Calculated properties

crystal  space group  system  functional  remark  result
MgCrO₃  R3̄, rhombohedral  Bi-for-Cr substitution, substitution level 1/8  r2SCAN+rVV10  -  average DOS within approximately ±0.4 eV of the Fermi level 0.240 states/eV per atom; spin polarization ratio near the Fermi energy 100 %; net μ_spin per cell 15 μB; highest spin magnetic moment among all atomic sites 2.308 μB
Ti2PtPd  Cmmm  -  GGA-PBEsol  -  average DOS within approximately ±0.4 eV of the Fermi level 1.064 states/eV per atom
VMoC  P3m1, trigonal  neutral Mo monovacancy, supercell of 27 atoms  rMS-RPBEl  -  average DOS within approximately ±0.4 eV of the Fermi level 0.523 states/eV per atom
TiCuSn₄  P4/mcc, tetragonal  Zr-for-Ti substitution, substitution level 1/4  HSE06 hybrid DFT  -  average DOS within approximately ±0.4 eV of the Fermi level 0.509 states/eV per atom
IrPd₂Zn₅  I4/mmm, tetragonal  neutral C in an interstitial position, supercell of 32 atoms  GGA-PBEsol  -  average DOS within approximately ±0.4 eV of the Fermi level 0.289 states/eV per atom
MgScPt4Si2  Amm2  neutral Mg-on-Si antisite (9-fold site), 24-atom cell  GGA-PBEsol  -  average DOS within approximately ±0.4 eV of the Fermi level 0.329 states/eV per atom
Cu2ZnSnSeTe3  Cm  -  r2SCAN meta-GGA  -  average DOS within approximately ±0.4 eV of the Fermi level 0.127 states/eV per atom
Ti2Ag  I4/mmm  Na substituting for Ag, 20% Na  DFT-LDA  -  average DOS within approximately ±0.4 eV of the Fermi level 0.870 states/eV per atom
CsCl-type VRu  -  Ge-for-vanadium substitution, dopant: Ge, 25%  r2SCAN meta-GGA  doubtful: the cells may be in different spin or electronic states, so their differences needn't come from the stated change  average DOS within approximately ±0.4 eV of the Fermi level 0.871 states/eV per atom
ZrPd6Bi  P4/mmm  -  DFT-LDA  -  average DOS within approximately ±0.4 eV of the Fermi level 0.440 states/eV per atom
Hf₃NbMo₂N₆  R3, rhombohedral  -  HSE12s  -  average DOS within approximately ±0.4 eV of the Fermi level 0.222 states/eV per atom
MnAuCu₆  P6̄m2, hexagonal  neutral Cu monovacancy (site 1 of 2), supercell of 24 atoms  r2SCAN+rVV10  not the ground state  average DOS within approximately ±0.4 eV of the Fermi level 0.360 states/eV per atom; spin polarization ratio near the Fermi energy -13.15 %; net μ_spin per cell 12.75 μB; highest spin magnetic moment among all atomic sites 4.152 μB